DFT results

## In4CaNa15O9F11 (R3m)
HSE06 results
calculated band gap with SOC: 1.81 eV